B3 aluminium phosphide, As_{i} | DFT-HSE06 (remark: the guest may have taken a host atom's site) | r_min(As–P), charge state q = +3 2.34 Å
zinc-blende GaP in F-43m, interstitial As | DFT-r2SCAN | r_min(As–P), charge state q = +3 2.41 Å | r_min(As–Ga), charge state q = 0 2.30 Å | r_min(As–Ga), charge state q = -1 2.27 Å | r_min(As–Ga), charge state q = -3 2.31 Å